Al2AsSb [P-4m2], neutral Al vacancy (next to 4 As), 32-atom cell by SCAN (remark: doubtful) -> net spin magnetic moment per cell 0.259 μB, largest local spin magnetic moment μ_spin 0.037 μB